Q: What does harmonic transition-state theory on optB88-vdW//rev-vdW-DF2 give for the reaction Ru(Me-amd)2(CO)2* + O* → Ru(CH3NC(CH2)NCH3)(Me-amd)(CO)2* + OH* on Ru(10-11) (Me-amd: N,N'-dimethylacetamidinate) (remark: the same calculation in rev-vdW-DF2 missed its lab check on barriers; the barrier may be too low, as DFT didn't follow the whole path)?
A: The log10 of the forward rate constant in s⁻¹ (200 °C, per site at unit coverages) is 1.8, the log10 of the forward rate constant in s⁻¹ (300 °C, per site at unit coverages) is 3.7, the log10 of the forward rate constant in s⁻¹ (400 °C, per site at unit coverages) is 5.1 and the log10 of the backward rate constant in s⁻¹ (300 °C, per site at unit coverages) is 6.3.

Task: estimate the harmonic transition-state theory on r²SCAN+rVV10//rev-vdW-DF2 result for the reaction Mo(CO)2(NO)* → Mo(CO)2* + NO* on Mo(111) (remark: the same calculation in rev-vdW-DF2 missed its lab check on barriers).
Answer: log10 of the forward rate constant in s⁻¹ (200 °C) 8.0, log10 of the forward rate constant in s⁻¹ (300 °C) 8.9, log10 of the forward rate constant in s⁻¹ (400 °C) 9.5 and log10 of the backward rate constant in s⁻¹ (300 °C, per site at unit coverages) 10.5